Simulation summary

RP-type layered perovskite Ba₃Zr₂O₇, at zero stress by HSE06 on r2SCAN+rVV10 geometries (remark: not checked against measurements) -> energy relative to 2 perovskite BaZrO3 + 1 rock-salt BaO -207.7 meV per formula unit